First-principles data

At the DFT-r2SCAN level, BaH(NH2) (C2/m) shows a formation energy of -0.6 eV/atom.
According to r2SCAN+U, CaMn2F10 (C2) has a formation energy of -2.9 eV/atom.